DFT results

[ωB97M-V//ωB97X-D3(BJ)] gaseous Mo(C6H6)⁺, cation of: (benzene)molybdenum: multiplicity of the most stable spin state = 2
[ωB97M-V//ωB97X-D3(BJ)] gaseous RhOI2, name: diiodooxorhodium: multiplicity of the most stable spin state = 2
[ωB97M-V//ωB97X-D3(BJ)] gaseous RuO⁺, cation of: ruthenium monoxide (remark: a ground state's spin is unsure): multiplicity of the most stable spin state = 2
[ωB97M-V//ωB97X-D3(BJ)] gaseous SiMe⁻, anion of: methylsilicon: multiplicity of the most stable spin state = 3
[ωB97M-V//ωB97X-D3(BJ)] gaseous Co(EtCp)H, name: (ethylcyclopentadienyl)hydridocobalt: multiplicity of the most stable spin state = 4
[ωB97M-V//ωB97X-D3(BJ)] gaseous NiCpF⁺, cation of: (cyclopentadienyl)fluoronickel (remark: spin-contaminated): multiplicity of the most stable spin state = 2
[ωB97M-V//PBE0-D3(BJ)] gaseous [MoCp(CO)3]2: multiplicity (2S + 1) of the ground state = 1
[ωB97M-V//ωB97X-D3(BJ)] gaseous CoOF2⁺, cation of: difluorooxocobalt (remark: spin-contaminated; lacks the spin-orbit correction): multiplicity of the most stable spin state = 3
[ωB97M-V//ωB97X-D3(BJ)] gaseous MoI3, name: molybdenum triiodide: multiplicity of the most stable spin state = 4
[ωB97M-V//ωB97X-D3(BJ)] gaseous Rh(dmae), name: (2-dimethylaminoethoxo)rhodium (remark: a ground state's spin is unsure; spin-contaminated): multiplicity of the most stable spin state = 1
[ωB97M-V//PBE0-D3(BJ)] gaseous CoCl2(SMe2): multiplicity (2S + 1) of the ground state = 4
[ωB97M-V//PBE0-D3(BJ)] gaseous MoCl2(OiPr)3: multiplicity (2S + 1) of the ground state = 2